{"formula": "manganese(III) fluoride", "sg": "Pm3̄m", "xc": "TM", "calculated Eg [eV]": 0.0}
{"formula": "Ga₂MnBaGe", "sg": "P4/mmm", "case": "-1.2% biaxial strain in the (100) plane", "xc": "DFT (r2SCAN)", "frequency of the lowest Γ-point optical mode (negative values denote imaginary frequencies) [cm⁻¹]": 102.4}
{"formula": "InPd₄Lu", "sg": "F4̄3m", "case": "on the lattice of LuCu4In", "xc": "DFT (r2SCAN)", "mean nearest-neighbour (NN) spacing [Å]": 2.652, "mean Pd-site bond distance (CN = 6) [Å]": 2.512}
{"formula": "GaPtCa₂N", "sg": "P4/mmm", "xc": "DFT (r2SCAN)", "ρ [g/cm^3]": 6.195, "mean nearest-neighbour (NN) spacing [Å]": 2.404, "lattice parameter a [Å]": 4.972, "c-axis length [Å]": 3.891, "mean Pt-site bond distance (CN = 2) [Å]": 1.946}
{"formula": "GaCu₂BS₄", "sg": "I4̄", "case": "+4.5% uniaxial strain along [100]", "xc": "DFT (r2SCAN)", "frequency of the lowest Γ-point optical mode (negative values denote imaginary frequencies) [cm⁻¹]": 79.69}
{"formula": "NiBa", "sg": "P6₃/mmc", "case": "on the lattice of BaPt", "xc": "optB86b-vdW", "net magnetic moment μ [μB per atom]": 0.0}
{"formula": "Li2MgZnSb2", "sg": "P-4m2", "xc": "DFT (PBEsol)", "mean atomic volume [Å³/atom]": 22}
{"formula": "Hg2STe", "sg": "P3m1", "xc": "WC", "mean atomic volume [Å³/atom]": 30}
{"formula": "AuScBa₂O₆", "sg": "Fm3̄m", "xc": "hybrid DFT (HSE06)", "formation energy [eV/atom]": -2.1}
{"formula": "In₄N₂PAs", "sg": "P3m1", "xc": "DFT (r2SCAN)", "remark": "without LO-TO splitting", "highest optical phonon frequency at Γ [cm⁻¹]": 530}
{"formula": "RbCdP", "sg": "P63/mmc", "xc": "DFT (PBEsol)", "calculated minimum direct energy gap [eV]": 0.255}
{"formula": "LaAcCs₂SeS₃", "sg": "Pm", "xc": "DFT (r2SCAN)", "mean atomic volume [Å³/atom]": 35}
{"formula": "WSnCaO₆", "sg": "P312", "xc": "DFT (PBEsol)", "mean atomic volume [Å³/atom]": 13}
{"formula": "SnGeS₄", "sg": "Pc", "xc": "DFT (r2SCAN)", "electron effective mass [m₀]": 0.42}
{"formula": "Zn₃S₂Se", "sg": "Cmc2₁", "xc": "hybrid DFT (HSE06)", "calculated Eg [eV]": 3.0}
{"formula": "CdRb₂F₆", "sg": "Fm3̄m", "xc": "DFT (r2SCAN)", "lattice parameter a [Å]": 8.581, "ρ [g/cm^3]": 4.176, "mean nearest-neighbour (NN) spacing [Å]": 2.265}
{"formula": "Al₄In₂P₃As₃", "sg": "P3m1", "case": "+1% biaxial strain in the (0001) plane", "xc": "PBE0", "calculated Eg [eV]": 2.2}
{"formula": "MgTe", "sg": "F-43m", "case": "+1.2% uniaxial strain along [110]", "xc": "PBEsol on HSE06 bands + spin-orbit coupling", "μn (directional avg., T = 300 K) [cm² V⁻¹ s⁻¹]": 432.9, "μn (∥ stress, 300 K) [cm² V⁻¹ s⁻¹]": 439.4, "average electron mobility perpendicular to the stress at room temperature [cm² V⁻¹ s⁻¹]": 429.7, "isotropically averaged hole mobility (T = 300 K) [cm² V⁻¹ s⁻¹]": 36.32, "hole mobility along the stress direction at room temperature [cm² V⁻¹ s⁻¹]": 24.33, "300 K mobility of holes averaged over directions perpendicular to the stress [cm² V⁻¹ s⁻¹]": 42.31}
{"formula": "ScGd₃O", "sg": "Pm3̄m", "case": "+1.2% biaxial strain in the (001) plane", "xc": "hybrid DFT (HSE06)", "remark": "not the ground state", "mean atomic volume [Å³/atom]": 25}
{"formula": "AlGaAs₂", "sg": "Pmm2", "xc": "DD-r2SCANH", "calculated minimum direct energy gap [eV]": 2.154}
{"formula": "CuAu-ordered AlGaN₂", "case": "+1.12% shear strain between [100] and [001]", "xc": "DFT (r2SCAN)", "mean nearest-neighbour (NN) spacing [Å]": 1.903, "shortest Ga–neighbor distance in the first coordination shell [Å]": 1.947, "distance from gallium to the furthest atom in its first coordination sphere [Å]": 1.956}
{"formula": "strontium hafnate", "sg": "R3̄", "case": "+1% biaxial strain in the (0001) plane", "xc": "DFT (r2SCAN)", "low-frequency dielectric constant": 13, "lab value": "unstrained SrHfO3 (Pnma): static permittivity = 19 (approximate value)"}
{"formula": "IrPtNiAl3", "sg": "P4mm", "xc": "M06-SX", "calculated Eg [eV]": 0.0}
{"formula": "MgCdHg4Te6", "sg": "P3m1", "case": "+1.5% biaxial strain in the (0001) plane", "xc": "GAM", "frequency of the lowest Γ-point optical mode (negative values denote imaginary frequencies) [cm⁻¹]": 14.87}